- amorphous phase of In-Ga-Zn-O with 3:2:1 cation stoichiometry, In atom (bonded to 6 O; 1.88 Å from the defect) at an O vacancy (charge +2; the missing O was bonded to 1 In and 2 Ga; nearest metals In at 1.9 Å, Ga at 2.2 Å, Ga at 2.7 Å, Ga at 3.4 Å and Ga at 3.5 Å): HSE06 on r2SCAN geometries (remark: such values missed their lab check, which had only other elements; a learned potential made the glass; includes a lasting rearrangement of the glass) ¹¹⁵In quadrupolar coupling constant C_Q 197 MHz
- a-InZnO (In:Zn = 5:1), In atom (bonded to 6 O at 2.10 to 2.33 Å), no defects, quench #7: r2SCAN (remark: such values missed their lab check, which had only other elements; a learned potential made the glass) ¹¹⁵In quadrupolar coupling constant C_Q -165 MHz, electric field gradient asymmetry parameter 0.38
- a-InGaO (In:Ga = 2:1), In atom (neighbours O at 2.08, 2.14, 2.17, 2.17, 2.24 and 2.29 Å; nearest metal Ga at 3.23 Å; 2.13 Å from the defect) at an O vacancy (charge +2; the missing O was bonded to 3 In; nearest metals In at 1.8 Å, In at 2.1 Å, In at 2.5 Å, In at 3.3 Å and Ga at 3.3 Å): HSE06 on r2SCAN geometries (remark: such values missed their lab check, which had only other elements; a learned potential made the glass; includes a lasting rearrangement of the glass) ¹¹⁵In quadrupolar coupling constant C_Q -184 MHz, electric field gradient asymmetry parameter 0.28
- amorphous In-Ga-Zn oxide (In:Ga:Zn = 2:1:3), In atom (bonded to 6 O at 2.10 to 2.25 Å), defect-free, quenched sample 5: HSE06 on r2SCAN geometries (remark: such values missed their lab check, which had only other elements; a learned potential made the glass) ¹¹⁵In quadrupolar coupling constant C_Q 128 MHz
- a-InGaO (In:Ga = 1:1), In atom (bonded to 5 O; 3.86 Å from the defect) at an O vacancy with one H 2.4 Å away (charge -1; as H on metal; the missing O was bonded to 1 In and 2 Ga; the metals nearest to the vacant site are Ga at 1.3 Å, In at 1.9 Å, Ga at 2.2 Å, Ga at 3.6 Å and In at 3.6 Å): LAK on r2SCAN geometries (remark: such values missed their lab check, which had only other elements; a learned potential made the glass; metals trap two of the electrons, and in HSE06 such forms are almost never as stable as charge +1) ¹¹⁵In quadrupolar coupling constant C_Q 220 MHz
- am-In2O3, In atom (bonded to 6 O at 2.09 to 2.32 Å), no defects, quench #5: HSE06 on r2SCAN geometries (remark: such values missed their lab check, which had only other elements; a learned potential made the glass) ¹¹⁵In quadrupolar coupling constant C_Q 84 MHz
- amorphous phase of In-Ga-Zn-O with 4:1:1 cation stoichiometry, In atom (bonded to 6 O; to 5 O without the defect; 2.66 Å from the defect) at an O vacancy (charge +2; the missing O was bonded to 2 In and 1 Ga; nearest metals In at 2.0 Å, Ga at 2.1 Å, In at 2.7 Å, Zn at 3.1 Å and Ga at 3.1 Å): HSE06 on r2SCAN geometries (remark: such values missed their lab check, which had only other elements; a learned potential made the glass) ¹¹⁵In quadrupolar coupling constant C_Q -281 MHz
- amorphous phase of In-Ga-Zn-O with 3:1:1 cation stoichiometry, In atom (bonded to 4 O; to 5 O without the defect; 2.72 Å from the defect) at an O vacancy (charge +2; the missing O was bonded to 4 In; nearest metals In at 2.2 Å, In at 2.5 Å, In at 2.6 Å, In at 2.7 Å and In at 3.1 Å): HSE06 on r2SCAN geometries (remark: such values missed their lab check, which had only other elements; a learned potential made the glass) ¹¹⁵In quadrupolar coupling constant C_Q -210 MHz
- a-InZnO (In:Zn = 2:1), In atom (bonded to 6 O; to 5 O without the defect; 3.62 Å from the defect) at an O vacancy (charge +2; the missing O was bonded to 2 In and 2 Zn; nearest metals Zn at 2.0 Å, In at 2.2 Å, Zn at 2.3 Å, In at 2.4 Å and In at 3.6 Å): LAK on r2SCAN geometries (remark: such values missed their lab check, which had only other elements; a learned potential made the glass; includes a lasting rearrangement of the glass) ¹¹⁵In quadrupolar coupling constant C_Q 192 MHz
- a-InGaO (In:Ga = 1:2), In atom (bonded to 5 O at 2.01 to 2.26 Å), no defects, quench #4: r2SCAN (remark: such values missed their lab check, which had only other elements; a learned potential made the glass) ¹¹⁵In quadrupolar coupling constant C_Q -282 MHz, electric field gradient asymmetry parameter 0.76